| crystal | symmetry | case | theory | remark | result |
|---|---|---|---|---|---|
| Cu4RhMg5 | #123 | - | r2SCAN meta-GGA | - | V_zz(Rh) 3.15 ×10²¹ V/m²; electric field gradient asymmetry η at the rhodium nucleus 0.00 |
| Al2Co9Nb | #123 | - | r2SCAN meta-GGA | - | spectral reflectance R(λ) at 450 nm 56 %; spectral reflectance R(λ) at 550 nm 55 %; spectral reflectance R(λ) at 633 nm 58 %; spectral reflectance R(λ) at 650 nm 58 % |
| Zr2NaAsTe2 | #166 | - | r2SCAN+rVV10 | metallic, and in good metals electrons carry most of the heat | electronic thermal conductivity at 300 K from the Wiedemann–Franz law (PBEsol+SOC) 8.9 W/(m K); Pugh's ratio B/G 1.73; P-wave velocity V_P 4.21 km s⁻¹; speed of sound (transverse waves) 2.41 km s⁻¹; mean acoustic wave velocity 2.67 km s⁻¹; Debye temperature 272 K; minimal lattice thermal conductivity (k_min) 0.59 W/(m K) |
| Tl3Sr4Li | #166 | - | r2SCAN meta-GGA | - | saturation magnetisation μ_0M_s 0.005 T; spin polarization P at the Fermi energy -49 % |
| Nb2Zr5 | #139 | - | r2SCAN meta-GGA | - | nearest-neighbour spacing d(Nb–Nb) 2.78 angstrom; nearest-neighbour bond length d(Zr–Nb) 3.00 angstrom; nearest-neighbour spacing d(Zr–Zr) 3.18 angstrom |
| NiPd2Cu | P4/mmm | - | r2SCAN meta-GGA | - | interband ε_2 at 0.5 eV 77; interband ε_2 at 0.75 eV 50; interband ε_2 at 1 eV 38; interband ε_2 at 1.25 eV 31; interband ε_2 at 1.5 eV 28; interband ε_2 at 2 eV 19 |
| TaYSi | #129 | - | r2SCAN meta-GGA | - | density of states at the Fermi level with spin-orbit coupling 0.34 per eV per atom; cohesive energy with SOC 6.09 eV/atom |
| NiYbGe | #62 | - | r2SCAN meta-GGA | - | perceptual lightness L* 75; CIELAB a* 0.00; colour coordinate b* 6; CIELAB chroma C* 6 |
| Rb2Sc2HfTe6 | C2/m | - | HSE06 hybrid DFT | - | calculated bandgap 1.17 eV |
| GaIrLaN | #129 | Ir-193 Mossbauer data | r2SCAN meta-GGA | - | Ir Mössbauer isomer shift with respect to iridium metal -0.05 mm/s |
| MnO4 | #10 | - | r2SCAN meta-GGA | metallic, and in good metals electrons carry most of the heat | Pugh's ratio B/G 1.51; P-wave velocity V_P 5.92 km s⁻¹; speed of sound (transverse waves) 3.51 km s⁻¹; mean acoustic wave velocity 3.88 km s⁻¹; Debye temperature 530 K; minimal lattice thermal conductivity (k_min) 1.5 W/(m K) |
| MnSrLiBr6 | #149 | - | r2SCAN+U+rVV10 | - | formation energy per atom -1.52 eV/atom |
| Co4DyBaO7 | #36 | - | r2SCAN+U | - | V_zz(Ba) -12.5 ×10²¹ V/m²; electric field gradient asymmetry η at the barium nucleus 0.59; modulus of the barium nuclear quadrupole coupling e²Qq/h 71.1 MHz; highest ν_NQR(Ba) 37.6 MHz |
| MnAgNaTe3 | #11 | - | r2SCAN+rVV10 | - | orbital-resolved DOS at E_F for Ag 4d (eV⁻¹ per Ag atom) 0.080; orbital-resolved DOS at E_F for Mn 3d (eV⁻¹ per Mn atom) 0.21; orbital-resolved DOS at E_F for Te 5s (eV⁻¹ per Te atom) 0.009; orbital-resolved DOS at E_F for Te 5p (eV⁻¹ per Te atom) 0.51 |
| SnGa6AgCa2 | #115 | Sn-119 Mossbauer data | r2SCAN meta-GGA | - | tin isomer shift referenced to SnO2 or CaSnO3 1.85 mm/s; electric quadrupole splitting at the tin nucleus 0.63 mm/s; V_zz(Sn) -7.63 ×10²¹ V/m²; electric field gradient asymmetry η at the tin nucleus 0.00 |
| Ta2Li16ON8 | #148 | - | r2SCAN meta-GGA | - | E_g (r2SCAN, no SOC) 3.95 eV |
| BiAsSe3 | #11 | - | r2SCAN+SOC | - | valence-band spin-splitting energy 0.00 meV; linear-in-k valence-band spin-splitting parameter 0.00 eV Å; magnitude of the conduction-band spin splitting 0.00 meV; spin-splitting parameter α of the conduction band 0.00 eV Å |
| SnNp2Cs2Se6 | #12 | - | r2SCAN+rVV10 | - | volume 35.4 Å^3/atom |
| LiLaOTe | P4/nmm | - | r2SCAN meta-GGA | - | volume 21.7 Å^3/atom |
| InAu6Mn2 | #12 | - | r2SCAN meta-GGA | - | nearest-neighbour bond length d(Mn–Au) 2.79 angstrom; nearest-neighbour bond length d(Au–In) 2.81 angstrom |
| Mg4AgZn | I422 | - | r2SCAN meta-GGA | - | orbital-resolved DOS at E_F for Ag 4d (eV⁻¹ per Ag atom) 0.029; orbital-resolved DOS at E_F for Zn 3d (eV⁻¹ per Zn atom) 0.005 |
| SmRbTe2 | #166 | - | r2SCAN+rVV10 | - | mean net atomic charge of Rb from Bader analysis 0.78 e; mean net atomic charge of Sm from Bader analysis 1.78 e; mean net atomic charge of Te from Bader analysis -1.28 e |
| Al3ZnTi6 | #11 | - | r2SCAN meta-GGA | - | max. atomic-sphere spin moment m_s 0.83 μ_B |
| Ru2FeV3 | #123 | - | r2SCAN meta-GGA | - | spectral reflectance R(λ) at 450 nm 63 %; spectral reflectance R(λ) at 550 nm 57 %; spectral reflectance R(λ) at 633 nm 57 %; spectral reflectance R(λ) at 650 nm 57 % |